Formula, Symmetry, Case, Functional, Remark, Result
B1 cadmium(II) selenide, -, "S_Se, sublattice concentration 1/27", r2SCAN, -, "a 5.678 Å; ⟨d_NN⟩ (dopant site, 6-fold coordination) 2.778 Å; volume change per atom -0.413 %"
Hf2CoAl8, Cmmm, "In substituting for Al (site 1 of 3), 1 in 24", SOGGA, doubtful: it includes the strain energy of another functional's geometry, energy of substitution 0.59 eV
Na₂ScSbSe₃S, "Pm, #6", -, PBEsol, -, formation energy from the elements -1.13 eV per atom
Hf₃TiSe₄Te₄, "P3m1, #156", "v_Te× (site 1 of 4), 36-atom host supercell, chemical potentials taken from the elemental phases", r²SCAN+D3(BJ), -, E_f 1.93 eV